DFT results

[r2SCAN with HSE06 band edges] triclinic HZO (HfZrO₄) (P1̄), Si-for-O substitution (SiO), ordered alloy, 2i site coordinated by 1 Hf, 2 Zr and 1 O, mean distance 2.20 Å (remark: the host's gap may be too narrow): transition level above valence band (+2/0) = 4.19 eV, transition level below conduction band (+2/0) = 1.19 eV, transition level above valence band (0/-2) = 4.56 eV, transition level below conduction band (0/-2) = 0.82 eV
[r2SCAN+rVV10 on r2SCAN geometries] gallium interstitial in amorphous Si₂N₂O, energetically preferred site of each cell, arithmetic mean over cells (remark: not checked against measurements; a learned potential made the glass; the guest binds to a flaw of the glass in some cells; an electronic state is unsure): transition level above valence band (+1/0) = 2.16 eV
[HSE06] beta-silicon nitride (P6₃/m), interstitial Ti atom (Tiᵢ), μ_tot(q = 0) = 2 μB, μ_tot(q = -1) = 1 μB, q = -1 in a metastable atomic configuration (remark: one charge is never the lowest (negative U)): transition level above valence band (0/-1) = 5.45 eV, transition level below conduction band (0/-1) = 0.32 eV
[HSE06] O_N in freestanding 1L ZrNCl (β phase) (remark: a shallow level, mostly set by the cell's size; depends on the cell's size; such values missed their lab check): transition level above valence band (+1/0) = 2.51 eV, transition level below conduction band (+1/0) = 0.38 eV, transition level relative to the vacuum level (+1/0) = -4.92 eV
[dielectric-dependent range-separated hybrid r2SCAN] Cl_S + V_S pair on opposite faces of a free-standing 2H-WS₂ monolayer (remark: such values missed their lab check): transition level above valence band (+1/0) = 1.22 eV, transition level below conduction band (+1/0) = 1.71 eV, transition level relative to the vacuum level (+1/0) = -5.21 eV, transition level above valence band (0/-1) = 2.40 eV, transition level below conduction band (0/-1) = 0.52 eV, transition level relative to the vacuum level (0/-1) = -4.03 eV
[HSE06] a vacancy of Te beside a vacancy of Te in the same plane in free-standing monolayer 2H-MoTe2 (remark: such values missed their lab check): transition level above valence band (0/-1) = 0.74 eV, transition level below conduction band (0/-1) = 0.83 eV, transition level relative to the vacuum level (0/-1) = -4.48 eV
[HSE06] cubic perovskite strontium titanate, Ru-for-Ti substitution (RuTi) (remark: less sure for a partly filled d or f shell; the host's gap is unsure): transition level above valence band (+1/0) = 1.95 eV, transition level below conduction band (+1/0) = 1.38 eV, transition level above valence band (0/-1) = 2.32 eV, transition level below conduction band (0/-1) = 1.01 eV, transition level above valence band (-1/-2) = 2.66 eV, transition level below conduction band (-1/-2) = 0.67 eV
[HISS] α-quartz silica, B–H complex (B(Si)–Hᵢ), overall spin moment 1 μB when the defect charge is -1, 0 μB when it is -2 (remark: one charge is never the lowest (negative U); it has rearranged away from the named sites; the pair isn't bound at some charges; this method missed its lab check): transition level above valence band (-1/-2) = 6.33 eV, transition level below conduction band (-1/-2) = 2.65 eV
[HISS] monoclinic HfO2 (P21/c), Au on Hf's site, net spin 0 μB at charge -3 and 1 μB at charge -4 (remark: it has rearranged away from the named sites; one charge is never the lowest (negative U); this method missed its lab check): transition level above valence band (-3/-4) = 6.28 eV, transition level below conduction band (-3/-4) = 0.30 eV
[dielectric-dependent range-separated hybrid r2SCAN] extra Au atom on the surface of free-standing puckered monolayer GeS (remark: such values missed their lab check): transition level above valence band (+1/0) = 1.61 eV, transition level below conduction band (+1/0) = 1.85 eV, transition level relative to the vacuum level (+1/0) = -4.53 eV, transition level above valence band (0/-1) = 2.08 eV, transition level below conduction band (0/-1) = 1.38 eV, transition level relative to the vacuum level (0/-1) = -4.06 eV
[dielectric-dependent range-separated hybrid r2SCAN] an adatom of F on free-standing monolayer 1T-ZrSe2 (remark: a shallow level, mostly set by the cell's size; depends on the cell's size; such values missed their lab check): transition level above valence band (0/-1) = 0.50 eV, transition level below conduction band (0/-1) = 1.32 eV, transition level relative to the vacuum level (0/-1) = -6.00 eV
[r2SCAN with HSE06 band edges] orthorhombic lead zirconate, Be-for-Pb substitution (BePb), site 4g, CN = 4 (O), d_avg = 2.50 Å (remark: a charge may not be stable; a lower state may be missing; may be too deep; the host's gap is unsure; the carriers probably lie mostly on the host's atoms): transition level above valence band (0/-2) = 3.71 eV, transition level below conduction band (0/-2) = 0.15 eV
[HSE06] yttrium aluminum garnet (YAG), Mo-for-Y substitution (MoY) (remark: less sure for a partly filled d or f shell; the host's gap may be too narrow): transition level above valence band (0/-1) = 5.26 eV, transition level below conduction band (0/-1) = 1.04 eV
[r2SCAN] monoclinic ZrO2 (P21/c), Ge on Zr's site, net spin 1 μB at charge +1 and 0 μB at charge 0 (remark: the host itself traps this carrier about as well; this method missed its lab check): transition level above valence band (+1/0) = 0.05 eV, transition level below conduction band (+1/0) = 4.11 eV
[DD-PBE0 on r2SCAN geometries] added aluminum atom in amorphous SiOₓ at x = 1.5, energetically preferred site of each cell, arithmetic mean over cells (remark: not checked against measurements; the glass is a bond-switching model): transition level above valence band (+3/+1) = 1.01 eV, transition level above valence band (+1/0) = 2.78 eV
[HSE06] cubic Sc2O3 (Ia-3), vacancy of O next to a vacancy of Sc, in its lowest form at each charge (remark: its two charges lie on unlike sites or axes; not checked against measurements): transition level above valence band (-1/-2) = 4.66 eV, pressure coefficient of the transition level's height above the valence band (-1/-2) = 9 meV/GPa, pressure coefficient of the transition level's depth below the conduction band (-1/-2) = -1 meV/GPa
[r2SCAN with HSE06 band edges + a polaron self-interaction correction] monoclinic InAl₇N₈ (Cm), Gd-for-Al substitution (GdAl), alloy with ordered site occupancy, 2a crystallographic site with 4 adjacent nitrogen atoms, 1.91 Å away on average (remark: may be too deep; the host's gap may be too narrow; 4f levels left out): transition level above valence band (+1/0) = 0.33 eV, transition level below conduction band (+1/0) = 4.20 eV
[HSE06] F_Se in free-standing monolayer 2H-WSe₂ (remark: such values missed their lab check): transition level above valence band (+1/0) = 0.90 eV, transition level below conduction band (+1/0) = 1.18 eV, transition level relative to the vacuum level (+1/0) = -4.58 eV
[r2SCAN] N on O's site in amorphous In2O3, at an O site originally bonded to In at 2.17 Å, In at 2.18 Å, In at 2.29 Å, In at 2.37 Å (remark: a learned potential made the glass; not checked against measurements, and a related check on crystals missed; one site in one model; in a larger cell the conduction band may take its electrons): transition level above valence band (+1/-1) = 1.39 eV
[r2SCAN+rVV10] interstitial H inside the layer in free-standing monolayer 2H-MoS2 (remark: depends on the cell's size; the same atoms are lower as another defect; such values missed their lab check): transition level above valence band (0/-1) = 2.01 eV, transition level below conduction band (0/-1) = -0.24 eV, transition level relative to the vacuum level (0/-1) = -4.15 eV
[r2SCAN+rVV10 on r2SCAN geometries] extra Ga atom in ordinary-density amorphous SiO₂ built by bond switching, energetically preferred site of each cell, arithmetic mean over cells (remark: not checked against measurements; the glass is a bond-switching model): transition level above valence band (+3/+2) = 0.12 eV, transition level above valence band (+2/+1) = 0.20 eV, transition level above valence band (+1/0) = 4.70 eV
[G₀W₀@r2SCAN + r2SCAN relaxation energies] hexagonal lanthanum oxide (P3̄m1), Pd-for-La substitution (PdLa) (remark: less sure for a partly filled d or f shell; r2SCAN misplaces the host's 4f levels; the host's gap may be too narrow; not converged with the cell's size; not checked against measurements): transition level above valence band (+1/-1) = 1.41 eV, transition level above valence band (-1/-3) = 3.33 eV
[DD-r2SCAN] magnesium oxide (MgO), Ag-for-Mg substitution (AgMg), most stable geometry for each charge state (remark: not checked against measurements): transition level above valence band (0/-1) = 3.76 eV, pressure coefficient of the transition level's height above the valence band (0/-1) = 27 meV/GPa, pressure coefficient of the transition level's depth below the conduction band (0/-1) = 37 meV/GPa
[HISS] α-alumina (R3̄c), Sb-for-Al substitution (SbAl), μ_tot(q = -3) = 1 μB, μ_tot(q = -4) = 0 μB, q = -3 in a metastable atomic configuration (remark: one charge is never the lowest (negative U); an unsure charge correction; this method missed its lab check): transition level above valence band (-3/-4) = 7.88 eV, transition level below conduction band (-3/-4) = 1.57 eV